Task: estimate the rev-vdW-DF2 result for TaH3Cp adsorbed on N-terminated ε-TaN(10-11).
Answer: shortest bond from adsorbate Ta to surface N 2.13 Å, shortest bond from adsorbate Ta to surface Ta 2.90 Å, shortest bond from adsorbate H to surface Ta 1.95 Å, longest Ta-C bond length within the adsorbate 2.43 Å, longest C-C bond length within the adsorbate 1.43 Å and longest Ta-H bond length within the adsorbate 1.97 Å